Calculations on cubic Ag3PO4 (100) deposited on chalcopyrite MgGeP2 (001) with r2SCAN+rVV10 yield a work of separation of 2.02 J m-2, a shortest interfacial contact distance of 1.98 angstrom and an interface dipole Δ of 0.779 eV.
With r2SCAN+rVV10, we obtain for I41/amd Sn(100) on R-3 ZnSnF6(01-12) a shortest interfacial contact distance of 2.59 angstrom and an interface dipole Δ of -1.61 eV.
Calculations on a δ-NbN (100)/tetragonal Ba3In2O6 (001) Schottky contact with r2SCAN+rVV10 with HSE06 band edges (remark: this method failed a lab check: a barrier's change between two metals on one substrate) yield an n-type SBH of -0.566 eV and a p-type SBH of 2.68 eV.
With r2SCAN+rVV10, we obtain for Pnma PtGe(101) on Pnma Sn2S3(101) (remark: this method failed a lab check: work of separation) a work of separation of 0.816 J m-2.
Calculations on Pnma SnS(100) on R-3c Ga2O3(10-11) with r2SCAN+rVV10 with HSE06 band edges yield a valence band lineup (SnS measured from Ga2O3) of 3.24 eV and a conduction band lineup (SnS measured from Ga2O3) of -0.170 eV.
With r2SCAN+rVV10, we obtain for hexagonal La (0001) deposited on hexagonal CuScO2 (10-10) a shortest interfacial contact distance of 2.33 angstrom and an interface dipole Δ of -0.0440 eV.
Calculations on the Al (111)/1L-WS2 contact with r2SCAN+rVV10 with HSE06 band edges (remark: this method failed a lab check: a barrier's change between two contacts, against spectra) yield an n-type SBH of 0.527 eV and a p-type SBH of 1.54 eV.
Calculations on a body-centered tetragonal In (101)/trigonal Se (10-10) Schottky contact with r2SCAN+rVV10 with HSE06 band edges (remark: this method failed a lab check: a barrier's change between two metals on one substrate) yield an n-type SBH of 1.23 eV and a p-type SBH of 0.349 eV.
Calculations on P in Al at 400 K with r²SCAN yield a segregation free energy at grain boundaries (ΔF_seg) of -0.613 eV, a most negative segregation energy of -0.778 eV and a ΔV per solute atom of -1.71 Å^3.
Calculations on Fm-3m BaF2(111) on F-43m InAs(111)A, fit 2 with r2SCAN+rVV10 with HSE06 band edges yield a valence band lineup (BaF2 measured from InAs) of -5.66 eV and a conduction band lineup (BaF2 measured from InAs) of 2.88 eV.
Calculations on rock-salt TbTe (100) deposited on cubic TiN (100), coincidence cell 2 with r2SCAN+rVV10 yield a work of separation of 0.610 J m-2, a shortest interfacial contact distance of 2.70 angstrom and a work function of TbTe minus that of TiN of 0.605 eV.
With r2SCAN+rVV10 with HSE06 band edges, we obtain for Pm-3m ThTe(110) on Fddd InOF(100) (remark: this method failed a lab check: a barrier's change between two metals on one substrate) an n-type SBH of -0.659 eV and a p-type SBH of 3.80 eV.
With r²SCAN, we obtain for the CoSi2/SiGe (100) contact an interface energy of 1.30 J m-2.
Calculations on B2 HoRh (110) deposited on cubic RbCl (100), coincidence cell 2 with r2SCAN+rVV10 yield a shortest interfacial contact distance of 2.84 angstrom and an interface dipole Δ of 1.99 eV.
Calculations on orthorhombic CaZrO3 (010) with a rock-salt NiO (100) overlayer with r2SCAN+rVV10 with HSE06 band edges yield a valence band lineup (NiO measured from CaZrO3) of 0.987 eV and a conduction band lineup (NiO measured from CaZrO3) of -0.0183 eV.
Calculations on P42/mnm TaO2(100) on R-3c AlF3(01-12) with r2SCAN+rVV10 with HSE06 band edges (remark: this method failed a lab check: a barrier's change between two metals on one substrate) yield an n-type SBH of 3.99 eV and a p-type SBH of 6.76 eV.
Calculations on cubic ScPdSb (110) with a cubic CdTe (110) overlayer, coincidence cell 2 with r2SCAN+rVV10 with HSE06 band edges yield a valence band lineup (CdTe measured from ScPdSb) of -1.31 eV and a conduction band lineup (CdTe measured from ScPdSb) of -0.419 eV.
Calculations on the W0.5Mo0.5S2/WSe2 vdW heterojunction with r2SCAN+rVV10 yield a binding energy per unit area of 17.7 meV/Å², an interfacial distance of 3.50 angstrom and an interface dipole Δ of 0.0390 eV.
Calculations on I41/amd TbPO4(100) on R3m InSe(0001) with r2SCAN+rVV10 yield a work of separation of 0.297 J m-2, a shortest interfacial contact distance of 3.06 angstrom and an interface dipole Δ of -0.0177 eV.
With r2SCAN+rVV10 with HSE06 band edges, we obtain for an orthorhombic ZrSi (010)/rhombohedral CuRhO2 (01-12) Schottky contact (remark: this method failed a lab check: a barrier's change between two metals on one substrate) an n-type SBH of 1.18 eV and a p-type SBH of 1.11 eV.
Calculations on cubic TbHg (100) deposited on rhombohedral AgScO2 (01-12) with r2SCAN+rVV10 yield a shortest interfacial contact distance of 2.13 angstrom and an interface dipole Δ of -0.395 eV.
Calculations on a Mo3Hf/a-SiO2 stack with r2SCAN with HSE06 band edges (remark: a learned potential made the glass; doubtful) yield a p-type SBH of 5.31 eV.
With r2SCAN+rVV10 with HSE06 band edges, we obtain for Pt (111)/scheelite-structured LiYF4 (101) an n-type SBH of 5.24 eV.
Calculations on an Os/a-ZrO2 stack with r2SCAN with HSE06 band edges (remark: a learned potential made the glass; doubtful) yield a p-type SBH of 3.45 eV.